Calculated properties

Compound & System & Functional & Remark & Segregation energy from an interstitial site in bulk WSi2 (negative if bound) (most stable site) [eV] \\
\hline
interstitial N at the (103)[010] symmetric tilt grain boundary in C11b WSi2 & one solute atom per 1.00 nm² & RPBE & not checked against measurements & -1.33 \\